Calculations on the (010) surface of Pb5SSe2Te2 (space group C2/m) (8.8 Å film) with PET-MAD-S 1.6 (machine-learned potential) yield a specific surface energy of 0.26 J/m2.

With PBEsol, we obtain for the (010) facet of TiWNb2O8 (space group Cmmm, #65) (10.3 Å slab) a specific surface energy of 1.05 J/m2.

With HSE06, we obtain for the (100) facet of Ir2HfSc (space group I4/mmm, #139) (6.6 Å slab) (remark: doubtful: it includes the strain energy of another functional's geometry) a specific surface energy of 2.09 J/m2.

Calculations on the (010) facet of PtLaMg2 (space group Cmcm, #63) (10.3 Å slab) with HSE06 (remark: doubtful: it includes the strain energy of another functional's geometry) yield a specific surface energy of 0.89 J/m2.

With HSE06, we obtain for the (100) facet of PbCs2Cl2Br2 (space group I4/mmm, #139) (11.2 Å slab) a specific surface energy of 0.10 J/m2.

Calculations on the (100) facet of Ti8Si (space group I4/mmm, #139) (12.9 Å slab) with r2SCAN yield a specific surface energy of 2.09 J/m2.

Calculations on the (11-20) facet of TcCs2F6 (space group P-3m1, #164) (12.4 Å slab) with PBEsol yield a specific surface energy of 0.26 J/m2.

Calculations on the (100) facet of AgLuTe2 (space group P-421m, #113) (10.3 Å slab) with AM05 (remark: doubtful: it includes the strain energy of another functional's geometry) yield a specific surface energy of 0.46 J/m2.

With HSE06, we obtain for the (010) facet of ordered Cd0.6Zn0.4Te (space group Cm, #8) (4.5 Å slab) a specific surface energy of 0.19 J/m2.

Calculations on the (101) surface of ThCr2Si2-type BaRu2As2 (space group I4/mmm) (3.9 Å film) with PET-OMat-S (machine-learned potential) yield a specific surface energy of 1.16 J/m2.

Calculations on the (10-10) facet of ThSrCl6 (space group R-3, #148) (9.8 Å slab) with SOGGA (remark: doubtful: it includes the strain energy of another functional's geometry) yield a specific surface energy of 0.26 J/m2.

Calculations on the (10-10) surface of Sc3ZnAl3Si2 (space group P-62m) (11.6 Å film) with MACE-MPA-0 (machine-learned potential) yield a specific surface energy of 1.40 J/m2.

With HSE06, we obtain for the (100) facet of IrFeLaSi2 (space group I-4m2, #119) (10.2 Å slab) (remark: doubtful: it includes the strain energy of another functional's geometry) a specific surface energy of 1.07 J/m2.

Calculations on the (11-20) facet of BiLi2CsBr6 (space group R-3, #148) (6.9 Å slab) with HSE06 yield a specific surface energy of 0.10 J/m2.

Calculations on the (010) facet of CdSr2TeO6 (space group C2/m, #12) (11.5 Å slab) with HSE06 yield a specific surface energy of 1.01 J/m2.

With optB88-vdW, we obtain for the (010) surface of SrCa2Te3 (space group Immm) (12.8 Å film) (remark: doubtful: it includes the strain energy of another functional's geometry) a specific surface energy of 0.43 J/m2.